First-principles data

FeSnAl in I4mm was studied in PBEsol+DMFT, where its theoretical band gap equals 0.00 eV.

NbSn2Se2Te4 in P3m1, trigonal was studied in rVV10, where its density of states within about 0.2 eV of the Fermi level equals 0.842 states/eV per atom.

Within HSEsol, Y4BiS3 in I4/mmm, tetragonal is found to have a volume of 23.1 Å³ per atom.

Within DFT (PBEsol), Ti5Ni3Pd3Al in Imm2, orthorhombic (at 6 GPa) is found to have a density of states within about 0.4 eV of the Fermi level of 1.042 states/eV per atom.

Within DFT (PBEsol), Rb2SrF2I2 in I4/mmm, tetragonal is found to have an electron effective mass of 0.34 electron masses.

Within DFT (PBEsol), In3Al2P3As2 in R3m, rhombohedral (at 2 GPa) is found to have a volume of 23.7 Å³ per atom.

Within DFT (PBEsol), SrCaSnO4 in Cmcm, orthorhombic is found to have a theoretical smallest direct gap of 2.807 eV.

Within MS-PBEl, Ca3TaO6 in C2/m, monoclinic (remark: doubtful: it includes the strain energy of another functional's geometry) is found to have a formation energy of -2.71 eV per atom.

Co6NiGe2Si2 in P3m1, trigonal was studied in SevenNet-l3i5 (machine-learned potential), where its elastic constant C44 equals 44.25 GPa, its Poisson's ratio (Hill average) equals 0.396, its longitudinal speed of sound in a polycrystal equals 5.324 km/s, its transverse speed of sound in a polycrystal equals 2.212 km/s and its elastic Debye temperature equals 326.7 K.

Within AM05, Zr2CuAsP in P3m1, trigonal (at 5 GPa) is found to have a density of states within about 0.2 eV of the Fermi level of 0.491 states/eV per atom.

Within DFT (PBEsol), LaMnCuP2 in F222 is found to have a density of 6.544 g/cm³, a mean distance to the nearest neighbour of 2.422 Å, a lattice constant a of 5.439 Å, a lattice constant b of 11.12 Å, a lattice constant c of 16.08 Å and a mean distance from the Cu site to its 4 nearest neighbours of 2.312 Å.

Within hybrid DFT (HSE06), PrRhNiSnSb in P4/nmm, tetragonal is found to have a magnetic moment of 0.46 μB per atom.

A 2D sheet of AlSe (-1% biaxial strain in its plane) was studied in HSE06@PBE, where its theoretical band gap equals 2.75 eV.

Y3Ni in Cmcm, orthorhombic was studied in MACE-MPA-0 (machine-learned potential), where its formation energy equals -0.22 eV per atom.

Cs3SO4F in P-43m, cubic was studied in MN12-SX, where its theoretical smallest direct gap equals 5.535 eV.

CoPtPdSi3 in P4mm, tetragonal was studied in DFT-LDA, where its volume equals 12.6 Å³ per atom.

Within SevenNet-l3i5 (machine-learned potential), Hf2Mo in C2/m (remark: doubtful: it relaxed to a cell whose proportions differ from the given one's by over 8%) is found to have a formation energy of -0.05 eV per atom.

MnNi5Ag6 in Immm, orthorhombic was studied in rMS-RPBEl, where its magnetic moment equals 0.51 μB per atom.

Within HISS+SOC, MgS in P3m1, trigonal is found to have an electron effective mass of 0.28 electron masses.

Within DFT (r2SCAN), Cd3SeTe2 in I4/mmm (at 3 GPa) is found to have a theoretical band gap of 0.00 eV.

TiRhPtCu in Pmmm (at 1.5 GPa) was studied in hybrid DFT (HSE06), where its volume equals 13.7 Å³ per atom.

In4C3 in R-3m, rhombohedral was studied in DFT (r2SCAN), where its density of states within about 0.2 eV of the Fermi level equals 0.026 states/eV per atom, its shear modulus (Hill average) equals 59.65 GPa, its Young's modulus (Hill average) equals 151.1 GPa, its elastic constant C11 equals 207.0 GPa, its elastic constant C12 equals 91.12 GPa and its elastic constant C13 equals 54.82 GPa.

Within hybrid DFT (HSE06), Pb4Sn3S7 in Imm2, orthorhombic is found to have a theoretical band gap of 0.23 eV.

In the lab, unstrained PbSnS2 (Pnma) shows an optical gap of 1.05 eV. PbSnS2 in Amm2 (-1% biaxial strain in the (001) plane) was studied in hybrid DFT (HSE06), where its theoretical band gap equals 0.77 eV.